C₃H₅Br₅NNb (#33), using the C₃H₅Cl₅NNb cell parameters by PET-MAD-S 1.6+D3(BJ) (machine-learned potential) -> frequency of the lowest Γ-point optical mode (negative values denote imaginary frequencies) 13.25 cm^-1